DFT-HSE06 gives Mn2SCl2 (C2/m) a calculated widest gap near the Fermi level of 3.822 eV, a calculated gap between filled and empty levels of 3.822 eV and a largest spin moment on one atom of 4.541 μB. r2SCAN+SOC predicts that the (010) surface of Hf3ZrC2N2 (C2/m) (4.9 Å film) has a work function of 3.3 eV.